DFT results

compound & symmetry & system & functional & remark & result \\
\hline
clean anatase TiO2(101) & - & Cl atom (in Cl3Si; bonded to Si) of reacted SiCl4 (split into Cl3Si (on O and Ti) and Cl (on Ti)), θ = 0.86 nm⁻² & r²SCAN+rVV10 & other products may be lower & bonded Cl–Si distance 2.01 Å; height h above the top non-H atom of the adsorbate-free slab 3.4 Å \\
a-In–Ga–Zn–O with cation ratio In:Ga:Zn = 3:1:2 & - & O atom (bonded to 3 In and 1 Zn; to 2 In and 2 Zn without the defect; 2.77 Å from the defect) at interstitial H (charge -1; as H on metal; nearest metals Zn at 1.6 Å, Zn at 1.8 Å, Zn at 3.0 Å, Zn at 3.6 Å and Ga at 3.7 Å) & r2SCAN meta-GGA & such values missed their lab check; a learned potential made the glass; usually not the lowest form at this charge; includes a lasting rearrangement of the glass; the sign means little, as η is near 1 & C_Q (e²qQ/h) of ¹⁷O 1.69 MHz; quadrupolar asymmetry parameter η_Q 0.94 \\
Si (elemental silicon) & Fd-3m, #227 & S_Si at the extrinsic Frank partial, Burgers vector 1/3⟨111⟩, line along ⟨110⟩, fault plane (111), core structure: 5/7 ring, with every atom fourfold, one defect per 15.4 Å of line & HSE06 on r²SCAN geometries & not checked against measurements & stable q (core site, E_F − E_V = E_g/2) 0.00 e; equilibrium charge state q in the bulk for E_F = E_VBM + E_g/2 1 e; core-site defect level (+1/0) above bulk E_v 0.54 eV; charge transition level ε(+2/+1) in the bulk, relative to the VBM 0.55 eV; charge transition level ε(+1/0) in the bulk, relative to the VBM 0.92 eV \\
α-cristobalite SiO2(101) with 4.9 single silanols per nm² & - & Sb atom (in C6H18ClSb2Si2; bonded to Cl and Sb, and to O of the surface) of the adsorbed product of the step O-SbCl2* + Sb(SiMe3)3 → O-SbCl(Sb(SiMe3)2)* + SiMe3Cl (earlier: SbCl3 binds at O-H and loses Cl as HCl), coverage 0.61 per nm² & r²SCAN+rVV10 & the product may have lower forms & bonded Sb–Cl distance 2.44 Å; d_Sb-Sb 2.84 Å; distance from adsorbate Sb to the bonded surface O atom 1.96 Å; height h above the top non-H atom of the adsorbate-free slab 1.2 Å \\
solid Mg(C9H15BN)2 (C9H15BN has SMILES CC1=CB(N(C)C)C=C(C)[CH-]1) & - & 2 formula units per primitive cell of the P21/c molecular crystal & PBE0-D4//rev-vdW-DF2 & the same calculation in rev-vdW-DF2 missed its lab check on differences between like compounds & static sublimation energy without vibrational contributions 107.7 kJ/mol; solid-to-gas enthalpy change at 298 K 102.7 kJ/mol; D4 dispersion correction to the static sublimation energy 116.6 kJ/mol \\
a single Co adatom on Mo(110) with Pd in a quarter of its top layer & - & - & r²SCAN+rVV10 & functionals disagree on its spin; the added element's arrangement is assumed & adatom–Mo bond length (shortest) at the most stable site 2.39 Å; z_ad − z_top(clean) at the lowest-energy site 1.55 Å; Bader charge at the most stable site -0.11 e; adatom local spin magnetic moment, magnitude, by Hirshfeld analysis at the energetically most favourable site 1.99 Bohr magnetons \\
SrTiO3 (strontium titanium trioxide) & Pm-3m, #221 & brittle cleavage parallel to the (100) crystallographic plane, cubic perovskite, cut between planes 1.95 Å apart, Sr–O-terminated on one side and Ti–O-terminated on the other & r2SCAN meta-GGA & in r2SCAN the structure is unstable, or nearly so, even before it's strained; on a k-mesh that may miss the band edges & computed band-gap energy at an unrelaxed cleavage opening of 0.15 Å 2.10 eV; computed band-gap energy at an unrelaxed cleavage opening of 0.3 Å 1.95 eV; computed band-gap energy at an unrelaxed cleavage opening of 0.45 Å 1.83 eV; computed band-gap energy at an unrelaxed cleavage opening of 0.6 Å 1.74 eV; computed band-gap energy at an unrelaxed cleavage opening of 0.8 Å 1.65 eV; computed band-gap energy at an unrelaxed cleavage opening of 1.05 Å 1.58 eV \\
rhombohedral Bi2Se3 & R-3m & interstitial Pt & r²SCAN+rVV10 & the spin is unsure; a lower state may be missing & number of unpaired electrons in the +4 charge state 0.0; number of unpaired electrons in the +3 charge state 1; number of unpaired electrons in the 0 charge state 0.0; on-site magnetic moment of Pt in the +3 charge state, integrated over the PAW sphere 0.30 Bohr magnetons \\
perovskite SrZrO3:Ta,N (1 Ta_Zr + 1 N_O per 8 f.u.) & - & 0 K clamped monodomain response, lowest-energy atomic arrangement found, zero-stress geometry in P1, axes a_pc ≤ b_pc ≤ c_pc & r²SCAN+rVV10 with PBEsol's Born charges and ε∞ & not checked against measurements; the cell is polar, so this may be a frozen ferroelectric's response & ε_r along a between E = −1 and +1 MV/cm 38.2; ΔP_a at E = 1 MV/cm (stiffer polarity) 3.29 μC/cm2; ESD at 1 MV/cm along a (stiffer bias polarity) 1.63 J/cm³; induced dipole moment per unit volume along a at 1 MV/cm (softer bias polarity) 3.30 μC/cm2; volumetric energy density on charging to 1 MV cm⁻¹ in the dielectrically softer sense along a 1.65 J/cm³ \\
fluorinated hexagonal (wurtzite) ZnO(10-10) with a surface F density of 11.9 nm⁻² & - & surface O atom (bonded to 3 Zn, and to Ga of the adsorbate; 1.6 Å below the adsorbate-free surface's top heavy atom) beside reacted GaMe3 (split into C2H6Ga (on F and O) and CH3 (on Zn)), θ = 0.75 nm⁻² & r²SCAN+rVV10 & the surface is metastable, as it has a lower form; other products may be lower & min. O-Zn bond distance 1.92 Å; distance from O to its farthest bonded Zn neighbor 2.02 Å; length of the O-Ga bond to the adsorbed species 2.03 Å \\
diamond-cubic germanium & - & Bi_{Ge}-C_{Ge} pair, total spin moment of 1 μB in the 0 charge state and 0 μB in the -1 charge state & HSE06 hybrid DFT & such values missed their lab check & luminescence band width at 0 K for capture of a hole by the defect with charge -1 0.13 eV \\
atomic Cl adsorbed on Si-terminated CoSi2(111) precovered with 10.8 H per nm² & - & 1.12 nm² cell & r²SCAN+rVV10//rev-vdW-DF2 & the same calculation in rev-vdW-DF2 missed its lab check on clean surfaces & energy of adsorption (negative = exothermic) -3.60 eV; change in adsorbate binding energy from the clean surface (positive = weakened, negative = strengthened) -0.23 eV \\
TS geometry for migration of atomic fluorine into the NiAl(100) surface terminated by Al & - & 7 F adatoms per cell (10.6 per nm²), the least tightly bound one between its lowest-energy adsorbed and absorbed (up to 2.15 Å deep) states, the rest staying on the surface & rev-vdW-DF2 & rough, as the saddle is mainly a motion of other atoms; the saddle leads to a state with a displaced host atom & lower transverse-mode frequency of fluorine in the rigid-lattice approximation 226 cm⁻¹; frozen-host vibration frequency of the fluorine atom for the harder of its two modes transverse to the path 475 cm⁻¹ \\
ZrSiO4 & I41/amd & Ga migration by the interstitial mechanism, path: the lowest for long-range travel along one line, charge +3 & r2SCAN meta-GGA & not checked against measurements & migration barrier 0.29 eV; volume of migration, defined as +∂E_m/∂p 1.8 Å3; rate of change of the diffusion barrier with equibiaxial tensile strain in the (001) plane -55 meV/%; strain coefficient of the migration energy under uniaxial tension along [100] -26 meV/% \\
cubic diamond (carbon) & - & S_{C} center, charge +1, spin 1/2, about C3v symmetry, nucleus: S with 4 C at 1.69 to 1.82 Å, part of the defect and with the most spin & r²SCAN on HSE06 geometries & the isotropic part lacks core polarization & A_iso(³³S) 68.0 MHz; anisotropic ³³S hyperfine parameter b (A∥ = a + 2b) 34.0 MHz \\
OCCHCO(ads) on Rh(100) & - & - & r²SCAN+rVV10//rev-vdW-DF2 & the same calculation in rev-vdW-DF2 missed its lab check & formation energy referenced to gas-phase H2O, CH4 and H2 4.08 eV \\
Mg-substituted rocksalt CaO (1 Mg_Ca per 16-f.u. cell) & - & stress-free, space group Im-3m, pseudocubic axes a ≤ b ≤ c & DFT-LDA & not checked against measurements & lattice constant a 4.678 Å; b-axis lattice constant 4.678 Å; c-axis length 4.678 Å; cell volume divided by the number of formula units 25.60 Å3 \\
4H-carborundum & - & Cl_{C}-Sc_{Si} pair, 4H polytype, charge -1, C1 symmetry, atom: the defect's Cl, with 3 Si and 1 Sc as neighbours & PBEsol at r²SCAN's lattice & - & Einstein wavenumber ν̃_E in the stiffest direction with the remaining atoms held fixed 341 cm⁻¹ \\
transition state in the aqueous cleavage of the Ga-O bond of Ga(OH)2(H2O)-OSn(OH)3 (a cluster model of an oxide of In, Ga, Zn or Sn, such as IGZO or ITO) by water & - & 3 further explicit waters, in pure water, hydrolysis; at this point: Ga-O breaks & B3LYP-D4/C-PCM & - & distance between the central Ga and the leaving O 2.888 Å; modulus of the imaginary frequency ω_i 32 cm⁻¹ \\
the second transition state in the aqueous cleavage of the Hf-N bond of HfF3-NHHf(OH)3 (a cluster model of the oxidised surface of a nitride of Hf) by HF & - & 3 further explicit waters, etchant at 1 mol/L, a path on which the metal first binds the new group; at this point: Hf-N breaks & ωB97M-V/SMD//B3LYP-D4 & - & Wiberg bond index (WBI) for the Hf-N bond to the departing group 0.05; IAO atomic charge at the Hf centre 1.95 e; net atomic charge of the leaving N from IAO population analysis -0.97 e \\
tetragonal rutile tin(IV) oxide & - & C_{O} center, charge +3, spin 1/2, about C1 symmetry, nucleus: C with 2 O at 1.37 to 1.38 Å and 1 Sn at 2.18 Å, part of the defect and with the most spin & HSE06 hybrid DFT & this charge is never the stable one; a lower, rearranged state exists & ¹³C hyperfine tensor eigenvalue with the smallest absolute value 48.1 MHz; intermediate-magnitude principal value of the ¹³C hyperfine tensor 50.3 MHz; principal ¹³C hyperfine coupling constant of largest magnitude 205 MHz; core contribution to A_iso(¹³C) -57.5 MHz \\
Al(N(CH3)2) adsorbed on Al/Rh-terminated RhAl(110) precovered with 5.9 P per nm² & - & lateral cell area: 1.01 nm² & rev-vdW-DF2 & the surface itself rearranges & shortest Al–P bond length between adsorbate and surface 2.36 Å; shortest Al–Rh bond length between adsorbate and surface 2.58 Å; shortest bond from adsorbate Al to surface Al 2.67 Å; shortest N–Al bond length between adsorbate and surface 2.09 Å; Al–N bond length in the adsorbate 1.91 Å; C–N bond length in the adsorbate 1.48 Å \\
Ga-Zn-O in the amorphous phase (Ga:Zn at. ratio 1:5) & - & Zn atom (bonded to 4 O at 1.94 to 2.00 Å) (the 2nd highest in coupling of 3 such), undefected host, quenched structure no. 7 & LAK on r²SCAN geometries & such values missed their lab check; a learned potential made the glass & zinc-67 quadrupolar coupling C_Q 9.0 MHz \\
amorphous In-Ga-Zn oxide (In:Ga:Zn = 3:2:1) & - & Ga atom (neighbours O at 1.82, 1.86 and 2.00 Å; nearest metal Zn at 2.55 Å; 1.9 Å from the defect) with the most spin in its sphere at an O vacancy holding one H (charge 0; as H on metal; the missing O was bonded to 1 In, 1 Ga and 2 Zn; nearest metals Zn at 1.9 Å, Ga at 1.9 Å, Zn at 2.4 Å, In at 2.4 Å and Ga at 2.6 Å) & HSE06 on r²SCAN geometries & a learned potential made the glass; this form is never the stable one in HSE06 & s-projected atomic spin population (PAW sphere) 0.104 electrons; atomic p spin population (PAW sphere) 0.126 electrons; spin-up minus spin-down d occupation in the atom's PAW sphere 0.011 electrons \\